First-principles data

DFT-r2SCAN run on α-quartz SiO2 (P3221), F on O's site next to interstitial F, charge 0 finished: Q_Si (Bader, single atom at r = 0.6 Å from the defect centre) = 3.24 e, Q_O (Bader, single atom at r = 1.4 Å from the defect centre) = -1.61 e, Q_O (Bader, single atom at r = 1.6 Å from the defect centre) = -1.60 e, Q_O (Bader, single atom at r = 1.7 Å from the defect centre) = -1.61 e, Q_Si (Bader, single atom at r = 3.3 Å from the defect centre) = 3.24 e, Q_O (Bader, single atom at r = 3.4 Å from the defect centre) = -1.61 e